First-principles data

Within RPBE, the (100) face of maslovite (PtBiTe) is found to have an adsorption energy of C by RPBE of 4.47 eV, an adsorption energy of CH3 by RPBE of 1.01 eV and an adsorption energy of C less that of CH3 by RPBE of 3.46 eV.

ordered Sr0.5Ca0.5Mg2N2 in P-3m1 was studied in HSE, where its theoretical least direct gap equals 3.08 eV, its theoretical band gap with spin-orbit coupling equals 3.07 eV, its density equals 3.42 g/cm³ and its energy above competing phases equals 3 meV/atom.

The (10-14) surface of YbBO3 in R-3c was studied in r²SCAN, where its ionization energy equals 6.35 eV.

Within r²SCAN, the (10-10) surface of LiFeO2 in P63mc is found to have a work function of 4.38 eV.

Within r²SCAN, IrPb2O4 in Pbam is found to have a net magnetic moment of 0.00 μB/atom.

Within r²SCAN, Ga8Pt3Tm3(100) surface in Immm is found to have a surface energy of 1.33 J/m2.

Within HSE, BiCsO2 in R-3 is found to have a theoretical band gap of 3.26 eV.

A neutral missing oxygen atom (VO) in AlSc3Mn2O8 in P4332 was studied in r2SCANh, where its change of the net moment by a vacancy equals 0.00 μB.

Within r2SCAN+rVV10, AgAuSc2O4 in R-3m is found to have a formation energy of -2.49 eV/atom.

Within r²SCAN, Na3Ge3TaSi2O14(10-1) surface in P1 is found to have a surface energy of 1.03 J/m2.

Tb2MgS4 in Fd-3m was studied in r²SCAN (remark: 4f levels left out), where its theoretical band gap equals 2.16 eV.

Within r2SCAN+rVV10, Zn5Sb2Te4 in P42/mnm is found to have a volume of 29.8 Å³/atom.

defect chalcopyrite Al2CdTe4 was studied in r2SCAN+rVV10, where its volume equals 32.4 Å³/atom.

Within r²SCAN, Al10Tc9Ge8 in I4mm is found to have a volume of 14.1 Å³/atom.

Ba20OTe19 in Cc was studied in HSE, where its theoretical band gap equals 2.34 eV.

Within r²SCAN, ZrSc2O(021) surface in Cmmm is found to have a work function of 3.17 eV.